amorphous InGaZnO4 with an amorphous HfO2 overlayer, Hf atom (bonded to 6 O at 2.00 to 2.37 Å; 2.3 Å from the defect's centre; 3.6 Å into the amorphous HfO2 from the interface) at an O vacancy with added 2 H (charge +4; 5.3 Å into the amorphous HfO2 from the interface) in a stack
functional: HSE06
remark: one small model of the interface; includes a wider rearrangement of the stack; the passivant doesn't stay bonded at the defect
IAO atomic charge of hafnium in the electronic ground state: 1.58 e

monoclinic HfO2(001) on amorphous SiO2, Hf atom (bonded to 6 O at 2.01 to 2.23 Å; 2.2 Å from the defect's centre; 4.0 Å into the monoclinic HfO2 from the interface) at an O vacancy (charge 0; 2.5 Å into the monoclinic HfO2 from the interface) in a stack
functional: HSE06
remark: one small model of the interface
IAO atomic charge of hafnium in the electronic ground state: 1.34 e

o-Hf0.5Zr0.5O2(100)/a-SiO2 heterostructure, Hf atom (bonded to 6 O at 2.00 to 2.19 Å; 2.4 Å from the defect's centre; 3.4 Å into the orthorhombic Hf0.5Zr0.5O2 from the interface) at an O vacancy (charge +2; 4.5 Å into the orthorhombic Hf0.5Zr0.5O2 from the interface) in a stack
functional: HSE06
remark: one small model of the interface; the alloy is an ordered stand-in
IAO atomic charge of hafnium in the electronic ground state: 1.50 e